DFT results

Task: estimate the HISS result for MnAl3 in Fmmm.
Answer: magnetic moment per atom 0.93 μ_B/atom

Q: What does HISS give for tetragonal CaMnSb2 (100) in No. 129 (10.7 Å thick film) (remark: not the ground state)?
A: The magnetic moment per atom is 1.11 μ_B/atom.

Q: What does GGA-PBEsol give for a (100) film of Ni2Si (about 8 Å thick, with Co for the outermost Ni)?
A: The magnetic moment per atom is 0.10 μ_B/atom.

Q: What does LDA+U give for trigonal FeKMo2O8 (10-10) in No. 164 (9.8 Å thick film)?
A: The magnetic moment per atom is 0.42 μ_B/atom.

Task: estimate the HSE12s result for tetragonal GeMoO4 in No. 109.
Answer: magnetic moment per atom 0.33 μ_B/atom

Q: What does mBEEF give for a slab cut parallel to the (010) plane of MgNi5 (approximately 11 Å thick)?
A: The magnetic moment per atom is 0.53 μ_B/atom.

Task: estimate the r2SCAN meta-GGA result for tetragonal Co4Fe5Pd in No. 83.
Answer: magnetic moment per atom 2.30 μ_B/atom

Task: estimate the TM result for beta-Co.
Answer: magnetic moment per atom 1.68 μ_B/atom
Experimentally, it has a saturation moment per atom of 1.7 μB (fcc, approximate value).

Task: estimate the GGA-PBEsol result for tetragonal Ce2InPd2 in No. 127 (remark: doubtful).
Answer: magnetic moment per atom 0.11 μ_B/atom

Q: What does GGA-PBEsol give for a (110) film of Fe5CoNi4 (about 8 Å thick ({310} on the underlying tetragonal axes), with Pd for the outermost Fe)?
A: The magnetic moment per atom is 1.56 μ_B/atom.

Q: What does GGA-PBEsol give for orthorhombic Fe2Mn2NiPd3 in No. 22?
A: The magnetic moment per atom is 1.86 μ_B/atom.

Task: estimate the HSE06 hybrid DFT result for hexagonal GeMnTa (10-10) in No. 189 (16.7 Å thick film) (remark: doubtful: the result may owe much to the strain of another method's geometry).
Answer: magnetic moment per atom 0.98 μ_B/atom

Task: estimate the r2SCAN meta-GGA result for monoclinic Fe5PdPt4 (110) in No. 10 (4.6 Å thick film).
Answer: magnetic moment per atom 1.82 μ_B/atom

Task: estimate the BEEF-vdW result for trigonal Co2CuTi3 (10-10) in No. 164 (14.5 Å thick film).
Answer: magnetic moment per atom 0.05 μ_B/atom

Q: What does GGA-PBEsol give for tetragonal CeCuOS in No. 129?
A: The magnetic moment per atom is 0.24 μ_B/atom.

Q: What does r2SCAN+rVV10 give for the (11-20) surface of IrCo4Ag3 in P3m1 (5.3 Å film)?
A: The magnetic moment per atom is 1.06 μ_B/atom.

Q: What does vdW-DF2 give for tetragonal Fe2GeMnN (100) in No. 140 (5.1 Å thick film) (remark: not the ground state)?
A: The magnetic moment per atom is 0.84 μ_B/atom.

Q: What does PBEsol+SOC give for CsCl-type CuGd (110) (9.7 Å thick film)?
A: The magnetic moment per atom is 3.58 μ_B/atom.

Q: What does r2SCAN meta-GGA give for tetragonal MnMoTa2 (110) in No. 123 (6.6 Å thick film)?
A: The magnetic moment per atom is 0.53 μ_B/atom.

Q: What does HSE06 hybrid DFT give for a (101) film of Fe3Pt2Pd (about 10 Å thick ({301} on the underlying tetragonal axes), with Ag for the outermost Pt)?
A: The magnetic moment per atom is 1.78 μ_B/atom.

Task: estimate the mBEEF result for tetragonal Mn3Nb2Ti (110) in No. 123 (4.2 Å thick film) (remark: doubtful).
Answer: magnetic moment per atom 0.82 μ_B/atom

Task: estimate the GGA-PBEsol result for tetragonal Co5Ir3Ti8 in No. 139.
Answer: magnetic moment per atom 0.41 μ_B/atom

Q: What does BLYP give for TaCo4Al3 in I4/mmm?
A: The magnetic moment per atom is 0.23 μ_B/atom.

Task: estimate the r2SCAN meta-GGA result for the (100) surface of SrAgVTe3 in P21/m (7.6 Å film).
Answer: magnetic moment per atom 0.33 μ_B/atom

Q: What does rVV10 give for tetragonal Fe4Si2Zr in No. 136?
A: The magnetic moment per atom is 0.42 μ_B/atom.

Q: What does HSEsol give for the (001) surface of V2Se3 in P-1 (7.8 Å film) (remark: not the ground state)?
A: The magnetic moment per atom is 0.80 μ_B/atom.

Task: estimate the TPSS result for orthorhombic B4Mn in No. 58.
Answer: magnetic moment per atom 0.12 μ_B/atom

Q: What does DFT-LDA give for double perovskite Ca2FeO6Re (010) (8.3 Å thick film) (remark: doubtful)?
A: The magnetic moment per atom is 0.31 μ_B/atom.

Task: estimate the HSE06 hybrid DFT result for rhombohedral CoCu (11-20) in No. 166 (3.7 Å thick film).
Answer: magnetic moment per atom 1.01 μ_B/atom

Task: estimate the GGA-PBEsol result for the (101) surface of RhCo in P4/mmm (10.5 Å film).
Answer: magnetic moment per atom 1.06 μ_B/atom

Q: What does r2SCAN meta-GGA give for tetragonal Fe5GaTi4 (101) in No. 123 (8.6 Å thick film) (remark: doubtful)?
A: The magnetic moment per atom is 0.56 μ_B/atom.

Q: What does BEEF-vdW give for tetragonal AgNiPt4 (110) in No. 123 (7.8 Å thick film)?
A: The magnetic moment per atom is 0.22 μ_B/atom.